First-principles data

## Co2Cu5 (C2/m), (001) surface, 7.6 Å film
DFT-r2SCAN results
work function: 4.53 eV

## (001) monoclinic RbAuBr4 surface (P21/c, no. 14), d_slab = 8.7 Å
DFT-PBEsol results
computed band gap: 1.52 eV

## monoclinic Sr2LaLuF10 (C2, no. 5)
DFT-PBEsol results
volume: 14.0 Å³/atom

## SrCa3Hf4O12 (Pm), Sb substituting for Ca (site 2 of 3), 1 in 6
r2SCAN+rVV10 results
net spin moment of the cell: 1 μB
largest spin moment on one atom: 0.182 μB

## (100) monoclinic PtCu3Zn surface (C2/m, no. 12), d_slab = 8.2 Å
HSEsol results
density of states within about 0.2 eV of the Fermi level: 0.232 states/eV per atom

## (11-20) rhombohedral PdAuBi6 surface (R-3, no. 148), d_slab = 7.0 Å
DFT-HSE06 results
remark: doubtful: it includes the strain energy of another functional's geometry
surface energy: 0.36 J/m2

## (110) monoclinic Fe2Ir surface (C2/m, no. 12), d_slab = 10.5 Å
HISS results
remark: doubtful: it includes the strain energy of another functional's geometry
surface energy: 2.28 J/m2

## trigonal V2CS2 (P-3m1, no. 164)
DFT (LDA) results
density of states within about 0.4 eV of the Fermi level: 0.368 states/eV per atom

## monoclinic AlB2SbAs2 (Cm, no. 8)
HSE12s results
remark: doubtful: it relaxed to a cell whose proportions differ from the given one's by over 8%
density of states within about 0.4 eV of the Fermi level: 0.057 states/eV per atom

## Zn2SiO4-V (Imma), B substituting for Si, 1 in 4
DFT-PBEsol results
substitution energy: 3.63 eV

## (110) cubic TiRuRhIn surface (F-43m, no. 216), d_slab = 6.6 Å
DFT-r2SCAN results
work function: 4.34 eV

## monoclinic Ti3Br5Cl (Cm, no. 8)
DFT (LDA) results
remark: doubtful: it includes the strain energy of another functional's geometry
energy of formation: -1.65 eV/atom

## lithium niobate-type ZnGeO3, substitutional rhenium impurity at the germanium site, 1 of 8 replaced
SevenNet-0 (machine-learned potential) results
substitution energy: 1.40 eV

## orthorhombic Li2FeBr4 (Cmmm, no. 65), substitutional gallium impurity at the iron site, 1 of 4 replaced
r2SCAN+rVV10 results
net spin moment of the cell: 13 μB
largest spin moment on one atom: 3.643 μB

## (110) tetragonal Sc3NiZn2 surface (P4/mmm, no. 123), d_slab = 9.1 Å
MACE-MPA-0 (machine-learned potential) results
surface energy: 1.20 J/m2

## trigonal Pt5SSe4Te5 (P3m1, no. 156), substitutional bromine impurity at the selenium site (site 4 of 4), 1 of 12 replaced
r2SCAN+D3(BJ) results
lattice constant a: 3.880 Å
lattice constant c: 26.01 Å
mean distance from the doped site to its 3 nearest neighbours: 2.771 Å
change in volume per atom: 1.274 %

## monoclinic Al2InGaN4 (Cm, no. 8)
PBEsol+D3(BJ) results
remark: doubtful: it includes the strain energy of another functional's geometry
energy of mixing from AlGaN2 and AlInN2 in the P3m1 structure: 2.832 meV/atom

## hexagonal BaAlGe (P-6m2, no. 187), neutral barium vacancy, simulation box of 24 atoms
DFT-r2SCAN results
density of states within about 0.4 eV of the Fermi level: 0.425 states/eV per atom

## orthorhombic Ba2HgS3 (Pnma, no. 62)
DD-r2SCANH results
computed widest gap near the Fermi level: 2.785 eV
computed gap between filled and empty levels: 2.785 eV

## (100) tetragonal MgY2Cu2 surface (P4/mbm, no. 127), d_slab = 3.8 Å
DFT-PBEsol results
work function: 3.09 eV

## tetragonal Ca2Pt4GaSn3 (P-4m2, no. 115), neutral calcium self-interstitial, simulation box of 30 atoms
r2SCAN+SOC results
density of states within about 0.4 eV of the Fermi level: 0.396 states/eV per atom

## cubic AuCuSi (F-43m, no. 216)
r2SCAN+rVV10+SOC results
density of states within about 0.2 eV of the Fermi level: 0.341 states/eV per atom
mean Fermi velocity: 11.37 10⁵ m/s

## orthorhombic AgNi2GaF8 (Cmmm, no. 65)
DFT-r2SCAN results
lattice constant a: 6.648 Å
lattice constant b: 6.796 Å
lattice constant c: 6.476 Å

## HgBiAs (P3m1)
r2SCAN+SOC results
density of states within about 0.2 eV of the Fermi level: 0.260 states/eV per atom
mean Fermi velocity: 6.197 10⁵ m/s